Computed values

CdO2Zn [P3m1, trigonal], -2.25% equibiaxial strain in (0001); DFT-PBE; strain component in the direction normal to (0001) 1.839 %
SnSi3C4 [P3m1], +2.25% biaxial strain in the (0001) plane; DFT-PBE; strain component in the direction normal to (0001) -0.505 %
B2Mn [P6/mmm, hexagonal], -1.6% equibiaxial strain in (0001); DFT-PBEsol; strain component in the direction normal to (0001) 1.438 %
Se2TaTe2W [P3m1, trigonal], +0.75% equibiaxial strain in (0001); PBE+D3(BJ); strain component in the direction normal to (0001) -0.478 %
Mn3O7Zn [R-3, rhombohedral], +1% equibiaxial strain in (0001); DFT-PBEsol; strain component in the direction normal to (0001) -0.988 %
Fe2HfO6Sr [R3, rhombohedral], +3% equibiaxial strain in (0001); DFT (r2SCAN); strain component in the direction normal to (0001) -2.316 %
SnAl2GeO6 [R3], -1.2% biaxial strain in the (0001) plane; DFT-PBEsol; strain component in the direction normal to (0001) 0.703 %
Al4C5HfZr [R3m, rhombohedral], +3% equibiaxial strain in (0001); DFT (r2SCAN); strain component in the direction normal to (0001) -1.137 %
C8Si7Ti [P3m1, trigonal], -3% equibiaxial strain in (0001); DFT (LDA); strain component in the direction normal to (0001) 0.915 %
wurtzite InSb, -2% equibiaxial strain in (0001); DFT (r2SCAN); strain component in the direction normal to (0001) 0.953 %
Mn3Co3S8 [R-3m], -1.2% biaxial strain in the (0001) plane; DFT-PBE; strain component in the direction normal to (0001) 0.896 %
1T-HfS2, -1% equibiaxial strain in (0001); PBE+D3(BJ); strain component in the direction normal to (0001) 0.360 %